wurtzite AlN in P63mc, O on N's site next to Zr on Al's site, charge -1, Cs symmetry / r²SCAN / mean separation of the defect's oxygen atom from 2 neighbouring aluminum atoms 1.778 angstrom / net μ_spin 1 Bohr magnetons
α-beryllium monoxide, C dopant on a Be site, charge state -2, off-site C (interstitial–vacancy-like), free-carrier scattering neglected, defect concentration 1×10²⁰ cm⁻³, directionally averaged / PBEsol (partly with r2SCAN force constants) + T-matrix and Boltzmann transport (remark: the same calculation in r2SCAN missed its lab check on dopants that give free carriers) / lattice thermal conductivity κL at 300 K in the mass-only approximation for defect scattering 362 W m⁻¹ K⁻¹
gaseous AsF, name: arsenic monofluoride / binary-encounter-Bethe (BEB) theory on G0W0 levels//ωB97X-D3(BJ) (remark: not checked against measurements) / electron energy at the ionization cross section maximum 75 eV
amorphous In2O3, O atom (bonded to 4 In at 2.12 to 2.35 Å), defect-free, quenched sample 6 / HSE06 on r2SCAN geometries (remark: such values missed their lab check; a learned potential made the glass; the sign means little, as η is near 1) / ¹⁷O NMR quadrupolar coupling parameter C_Q -1.59 MHz
beta-trisilicon tetranitride in P63/m, complex of a C dopant on a Si site and a Ti dopant on a Si site, charge -3, spin 1/2, about C1 symmetry, nucleus: Si with 4 N at 1.70 to 1.76 Å, 2.95 Å from the atom with the most spin / r2SCAN on HSE06 geometries / N↑ − N↓ in the atom's Voronoi cell 0.002 electrons
monoclinic hafnium(IV) oxide, Ag dopant on a Hf site, charge -2, spin 1/2, about C1 symmetry, nucleus: O with 2 Hf at 1.97 to 2.07 Å and 1 Ag at 2.07 Å, 2.07 Å from the atom with the most spin / HSE06 / l = 1 component of the spin population in the atom's PAW sphere 0.093 electrons
polar orthorhombic (Pca21) ZrO2 with Mg on 6.25% of the cation sites and Nb on 12.5% of the cation sites, stress-free, one quasi-random Zr26Nb4Mg2O64 cell, uniform polarization reversal with oxygen crossing the cation planes, through Pbcm / r²SCAN (remark: the same calculation in r2SCAN+rVV10 missed its lab check; real films switch at far lower fields) / homogeneous-switching coercive field from the path's steepest slope, forward 14.3 MV/cm / intrinsic Ec from the steepest slope of the path (backward) 16.1 MV/cm
Al3YN4 in Cm, Sc dopant on an Al site, ordered-alloy cell, site 2a, N coordination number 4, mean interatomic distance to these N atoms 1.95 Å / r²SCAN (remark: this charge state isn't settled) / Bader charge of the Sc atom in charge state +2 1.84 e
Hf(cyclo[CCHCHCHCH])CpCl2 adsorbed on Si-terminated HfSi(210) (axes b < c < a) / optB88-vdW//rev-vdW-DF2 (remark: the same calculation in rev-vdW-DF2 missed its lab check; an adsorbate's ring lies on the surface, and has nearly left its metal) / energy of formation from Hf(s), CH4(g), HCl(g) and H2(g) 4.74 eV
bare (100)-oriented germanium surface with asymmetric dimers in a primitive (2×2) pattern, N atom (bonded to 3 Si, and to Ge of the surface) of intact adsorbed trisilylamine, surface concentration Γ = 0.78 nm⁻² / r2SCAN ΔSCF on r2SCAN+rVV10 geometries (remark: its lab check passed, but had no case like this; at best metastable, as a reacted form is lower) / N 1s core ionization energy (relative to the vacuum level of the surface with no adsorbate, calibrated using one experimental peak) 403.57 eV
TiC (titanium(IV) carbide) in Fm-3m, Sc diffusion via vacancies, on the Ti sublattice, in a pair with one Ti vacancy / optB86b-vdW on r2SCAN geometries (remark: not checked against measurements; an upper bound; a lower path may be missing; activation energies built on it missed their lab check) / migration barrier in all three dimensions 6.01 eV / energy of the highest solute–vacancy exchange transition state above the lowest-energy solute–vacancy pair 3.79 eV
pristine Rh(111), ordered monolayer of the phosphonic acid C8H19O3P (R-PO(OH)2 → RPO3H* + ½ H2, R = octyl) / r2SCAN+rVV10 on rev-vdW-DF2 geometries (remark: this kind of calculation missed its lab check) / energetically most favorable coverage on a per-molecule basis (out of 3.22, 4.02 and 4.6) 4.02 molecules/nm²